Computed values

Within SCAN, L12 AlCo3 (under biaxial strain of +1.5% in the (001) plane) is found to have a density of states within about 0.2 eV of the Fermi energy of 0.417 states/eV per atom, a Fermi velocity averaged over the Fermi surface of 3.241 10⁵ m/s, a spin polarization near EF of -18.81 %, a maximum local spin moment of 1.535 Bohr magnetons, a total energy per atom referenced to zero strain of 2.718 meV/atom and an avg. in-plane stress (+ = tension) of 2.431 GPa.
Within HISS, tetragonal CrPt4Ni3 (I4/mmm, tetragonal) (-3.6% [001] uniaxial strain) is found to have a magnetic moment of 0.97 μ_B/atom.
monoclinic Sr3MoO6 (C2/m, monoclinic) (-1.5% [010] uniaxial strain) was studied in GGA-PBEsol, where its calculated electronic band gap equals 2.18 eV.
Within TPSS, MnIrCoSn (F-43m) is found to have a mean atomic volume of 14.5 Å^3/atom.